DFT results

[PBEsol] GaPd₂MgSr (I-4m2), (100) surface plane, film thickness 8.4 Å: surface formation energy = 0.99 J/m²
[r²SCAN+D3(BJ)-ATM] Hg₂AsCl₂ (C2/m), neutral As self-interstitial, calculated in a cell of 40 atoms: theoretical largest gap near E_F = 1.103 eV, theoretical electronic gap between occupied and empty levels = 0.000 eV